DFT results

Q: What does RPBE//rev-vdW-DF2 give for the reaction CH3CHCHC(CH3)O* → CH3CCHC(CH3)O* + H* on Al/Sc-terminated Al3Sc(111)?
A: The barrier height from the adsorbed reactant to the transition state is 0.98 eV and the transition-state energy referenced to the vapor-phase reactant is 0.20 eV.

Q: What does optB88-vdW//rev-vdW-DF2 give for the reaction Ir(CH3C(O)CHC(CH2)O)(acac)2* → Ir(acac)2* + CH3C(O)CHC(CH2)O* on Si-terminated IrSi(011) (axes b < a < c) (acac: acetylacetonate) (remark: the same calculation in rev-vdW-DF2 missed its lab check; the barrier may be too low, as DFT didn't follow the whole path; DFT didn't follow the whole path)?
A: The barrier height from the adsorbed reactant to the transition state is 1.28 eV.

Task: estimate the optB88-vdW//rev-vdW-DF2 result for the reaction AlClF2* → AlF2* + Cl* on Al-terminated Al3Ta(110) (remark: the same calculation in rev-vdW-DF2 missed its lab check).
Answer: barrier height from the adsorbed reactant to the transition state 0.77 eV and transition-state energy referenced to the vapor-phase reactant -1.69 eV

Task: estimate the RPBE//rev-vdW-DF2 result for the reaction MoO(PhEt)* → MoO* + PhEt* on Mo(110) (PhEt: ethylbenzene) (remark: the saddle has no imaginary mode on a rigid slab).
Answer: barrier height from the adsorbed reactant to the transition state 0.68 eV

Q: What does RPBE//rev-vdW-DF2 give for the surface reaction CH₃CH_ads → CH₂CH_ads + H_ads on single-crystal W(110)?
A: The barrier height from the adsorbed reactant to the transition state is 0.21 eV.

Q: What does r2SCAN+rVV10//rev-vdW-DF2 give for the surface reaction H₂(ad) → 2 H(ad) on Ru(10-15) with coadsorbed cyclopentadienyl at 2.4 nm⁻² (supercell area of 1.69 nm²) (remark: the same calculation in rev-vdW-DF2 missed its lab check on clean surfaces' barriers; the search may have missed a lower arrangement of the layer; the top lies below the separated reactants or products)?
A: The barrier height from the adsorbed reactant to the transition state is -0.01 eV, the reverse reaction barrier with respect to separately adsorbed products is 0.70 eV and the transition-state energy referenced to the vapor-phase reactant is -0.71 eV.

Task: estimate the optB88-vdW//rev-vdW-DF2 result for COH* → OH* + C* on Si-terminated NbSi₂(10-12) (remark: the same calculation in rev-vdW-DF2 missed its lab check).
Answer: barrier height from the adsorbed reactant to the transition state 0.57 eV

Q: What does optB88-vdW//rev-vdW-DF2 give for dissociation of adsorbed C₂H₄ into CH₂CH* and H* on Si-terminated Mo₅Si₃(110) (remark: the same calculation in rev-vdW-DF2 missed its lab check)?
A: The barrier height from the adsorbed reactant to the transition state is 0.85 eV and the transition-state energy referenced to the vapor-phase reactant is -0.57 eV.

Q: What does r2SCAN+rVV10//rev-vdW-DF2 give for the reaction Ir(C2H4)2(acac)* → Ir(CH3C(O)CC(CH3)O)(C2H4)2* + H* on Ir(111) (acac: acetylacetonate) (remark: the same calculation in rev-vdW-DF2 missed its lab check; it probably has a faster way to split)?
A: The barrier height from the adsorbed reactant to the transition state is 0.67 eV and the transition-state energy referenced to the vapor-phase reactant is -2.38 eV.

Q: What does r2SCAN+rVV10//rev-vdW-DF2 give for the reaction SiF2CH3* → CH3* + SiF2* on Ni/Si-terminated NiSi(111) (remark: the same calculation in rev-vdW-DF2 missed its lab check; a stray imaginary mode, so a lower structure may lie near)?
A: The barrier height from the adsorbed reactant to the transition state is 0.83 eV.

Q: What does r2SCAN+rVV10//rev-vdW-DF2 give for the reaction Ni(iPr-amd)* → Ni(CH3CH(CH3)NC(CH3)NC(CH3)CH3)* + H* on Al/Ni-terminated NiAl(110) (iPr-amd: N,N'-diisopropylacetamidinate) (remark: the same calculation in rev-vdW-DF2 missed its lab check)?
A: The barrier height from the adsorbed reactant to the transition state is 1.29 eV.

Task: estimate the RPBE//rev-vdW-DF2 result for SiH₂OCH(CH₃)₂* dissociation into SiHOCH(CH₃)₂* and H* on the Si-terminated C49-TiSi₂(021) surface (a < c < b).
Answer: barrier height from the adsorbed reactant to the transition state 0.52 eV